Computed values

## BAlN2 (P-4m2)
HSE06 results
calculated lowest direct band-gap energy E_dir: 4.403 eV

## normal spinel magnesium aluminate, -4.5% equibiaxial strain in (001), other strain components zero
TPSS results
hole effective mass mh* harmonically averaged over directions: 1.986 m_0
strain energy: 57.06 meV/atom
average in-plane stress (σxx + σyy)/2 (tensile > 0): -22.67 GPa

## cubic magnesium stannide, +3% biaxial strain parallel to (001)
PBE+SOC results
calculated electronic band gap: 0.00 eV
observed: unstrained Mg2Sn (antifluorite, Fm-3m): band gap 0.21 eV (298 K)

## ZnMgO2 (P4/mmm), +2.4% biaxial strain parallel to (001)
PBE results
hole effective mass mh* harmonically averaged over directions: 0.768 m_0

## ZnMgSSe (P3m1), -0.5% biaxial strain parallel to (0001)
PBE0@PBE results
calculated electronic band gap: 3.48 eV

## In2BAs3 (I-4m2)
PBEsol results
remark: doubtful
N(E) within ~0.2 eV of EF: 0.067 states/eV per atom

## rock-salt hafnium nitride, P = 12 GPa
PBE results
N(E) within ~0.2 eV of EF: 0.293 states/eV per atom
mean Fermi velocity ⟨vF⟩: 11.29 10⁵ m/s

## CuScS2 (P3m1), +1.6% uniaxial deformation along [0001]
PBEsol results
lowest optical-branch frequency at the BZ center (negative for an imaginary mode): 106.4 1/cm
κl,avg (300 K): 4.895 W/m·K
in-plane (⊥ c) lattice thermal conductivity at 300 K: 5.292 W/m·K
lattice contribution to the c-axis thermal conductivity at 300 K: 4.102 W/m·K
isotopically pure lattice thermal conductivity κ_pure at 300 K, averaged over x, y and z: 4.916 W/m·K